Within r²SCAN, Ti2Ga3Al in Cmmm is found to have a nearest neighbours (Ga–Ga) of 2.65 Å, a nearest neighbours (Ti–Ga) of 2.68 Å and a nearest neighbours (Ti–Al) of 2.73 Å.
LiGdYbS$_{3}$ in C2/m was studied in r²SCAN, where its nearest neighbours (Li–S) equals 2.41 Å, its nearest neighbours (Gd–S) equals 2.72 Å and its nearest neighbours (Yb–S) equals 2.86 Å.
Tm5Si2Sb2 in Cmce was studied in r²SCAN, where its nearest neighbours (Tm–Si) equals 2.88 Å and its nearest neighbours (Tm–Sb) equals 3.04 Å.
Ca$_{3}$Mg$_{2}$Pt$_{3}$ in P6$_{3}$/mcm was studied in r²SCAN, where its nearest neighbours (Ca–Pt) equals 2.77 Å and its nearest neighbours (Mg–Mg) equals 2.91 Å.
Within r²SCAN, MgTi$_{5}$Rh$_{6}$ in Immm is found to have a nearest neighbours (Ti–Rh) of 2.63 Å and a nearest neighbours (Mg–Rh) of 2.70 Å.
Within r²SCAN, TiAgZn$_{6}$ in Amm2 is found to have a nearest neighbours (Zn–Zn) of 2.60 Å, a nearest neighbours (Ag–Zn) of 2.71 Å and a nearest neighbours (Ti–Zn) of 2.72 Å.
Within r²SCAN, Sr$_{3}$Cu$_{4}$Ga$_{2}$ in C2/m is found to have a nearest neighbours (Cu–Ga) of 2.46 Å and a nearest neighbours (Sr–Cu) of 3.00 Å.
Within r2SCAN+rVV10, Rb4AcU3Te8 in R-3m is found to have a nearest neighbours (U–Te) of 3.21 Å, a nearest neighbours (Ac–Te) of 3.31 Å and a nearest neighbours (Rb–Te) of 3.58 Å.
U$_{3}$Ni$_{4}$Si$_{4}$ in Immm was studied in r²SCAN, where its nearest neighbours (Ni–Si) equals 2.26 Å, its nearest neighbours (U–Ni) equals 3.00 Å and its nearest neighbours (U–Si) equals 3.02 Å.
Within r2SCAN+rVV10, Fe4Te3Se in Imm2 is found to have a nearest neighbours (Fe–Se) of 2.43 Å and a nearest neighbours (Fe–Te) of 2.61 Å.
alpha-La$_{2}$S$_{3}$ was studied in r2SCAN+rVV10, where its nearest neighbours (La–S) equals 2.88 Å.
Bi$_{2}$NpMoO$_{8}$ in C2/m was studied in r2SCAN+U, where its nearest neighbours (Np–O) equals 1.95 Å, its nearest neighbours (Mo–O) equals 2.02 Å and its nearest neighbours (Bi–O) equals 2.25 Å.
Within r2SCAN+rVV10, NaBrO2·3H2O in P-1 is found to have a nearest neighbours (H–O) of 0.97 Å, a nearest neighbours (Br–O) of 1.72 Å and a nearest neighbours (Na–O) of 2.32 Å.
Within r²SCAN, ErMn$_{2}$Ge$_{2}$ in I4/mmm is found to have a nearest neighbours (Ge–Ge) of 2.49 Å, a nearest neighbours (Mn–Ge) of 2.50 Å and a nearest neighbours (Er–Ge) of 3.12 Å.
Within r2SCAN+rVV10, CsCdHSe2 in Cmme is found to have a nearest neighbours (H–Se) of 1.80 Å, a nearest neighbours (Cd–Se) of 2.66 Å and a nearest neighbours (Cs–Se) of 3.53 Å.
Within r2SCAN+rVV10, Na$_{3}$Ce$_{2}$ScSe$_{6}$ in C2/m is found to have a nearest neighbours (Sc–Se) of 2.76 Å, a nearest neighbours (Ce–Se) of 2.95 Å and a nearest neighbours (Na–Se) of 2.96 Å.
K$_{3}$YbSi$_{2}$O$_{7}$ in P6$_{3}$/mcm was studied in r²SCAN, where its nearest neighbours (Si–O) equals 1.62 Å, its nearest neighbours (Yb–O) equals 2.21 Å and its nearest neighbours (K–O) equals 2.73 Å.
YIr$_{4}$Sn$_{6}$ in I-42m was studied in r²SCAN, where its nearest neighbours (Ir–Sn) equals 2.60 Å and its nearest neighbours (Y–Ir) equals 3.16 Å.
Nb$_{2}$CrMn in P4/mmm was studied in r²SCAN, where its nearest neighbours (Nb–Mn) equals 2.66 Å and its nearest neighbours (Nb–Cr) equals 2.67 Å.
Fe$_{4}$O$_{5}$F$_{3}$ in P-1 was studied in r2SCAN+U, where its nearest neighbours (Fe–O) equals 1.85 Å and its nearest neighbours (Fe–F) equals 1.99 Å.
Within r²SCAN, Sc4Ir3 in R-3m is found to have a nearest neighbours (Sc–Ir) of 2.74 Å.
Within r²SCAN, SrNi$_{2}$Pt in R-3m is found to have a nearest neighbours (Ni–Pt) of 2.45 Å and a nearest neighbours (Sr–Ni) of 2.80 Å.
Within r2SCAN+rVV10, CsNbSe$_{3}$ in Cmc2$_{1}$ is found to have a nearest neighbours (Nb–Se) of 2.41 Å and a nearest neighbours (Cs–Se) of 3.74 Å.
Within r²SCAN, Co$_{4}$RhIr in F-43m is found to have a nearest neighbours (Co–Co) of 2.33 Å, a nearest neighbours (Co–Ir) of 2.74 Å and a nearest neighbours (Co–Rh) of 2.74 Å.
Within r²SCAN, Cs$_{4}$RbPu$_{3}$O$_{12}$ in I4/mmm is found to have a nearest neighbours (Pu–O) of 1.81 Å, a nearest neighbours (Rb–O) of 2.65 Å and a nearest neighbours (Cs–O) of 3.17 Å.
CdPtF6 in P-31c was studied in r²SCAN, where its nearest neighbours (Pt–F) equals 1.94 Å and its nearest neighbours (Cd–F) equals 2.23 Å.
Zr3Rh4In in Pmma was studied in r²SCAN, where its nearest neighbours (Zr–Rh) equals 2.74 Å and its nearest neighbours (Rh–In) equals 2.85 Å.
Within r2SCAN+rVV10, RbYGeSe$_{3}$ in P2$_{1}$/m is found to have a nearest neighbours (Ge–Se) of 2.45 Å, a nearest neighbours (Y–Se) of 2.82 Å and a nearest neighbours (Rb–Se) of 3.42 Å.
Within r2SCAN+rVV10, Sr$_{2}$ScHfAs$_{4}$ in P2/m is found to have a nearest neighbours (Hf–As) of 2.73 Å, a nearest neighbours (Sc–As) of 2.77 Å and a nearest neighbours (Sr–As) of 3.07 Å.
FeF$_{3}$ in P6/mmm was studied in r2SCAN+U, where its nearest neighbours (Fe–F) equals 1.93 Å.
Ca$_{6}$Ni$_{2}$Bi in Immm was studied in r²SCAN, where its nearest neighbours (Ni–Ni) equals 2.27 Å, its nearest neighbours (Ca–Ni) equals 2.89 Å and its nearest neighbours (Ca–Bi) equals 3.23 Å.
Within r²SCAN, Sr$_{3}$TiIrO$_{7}$ in I4mm is found to have a nearest neighbours (Ti–O) of 1.94 Å, a nearest neighbours (Ir–O) of 1.96 Å and a nearest neighbours (Sr–O) of 2.43 Å.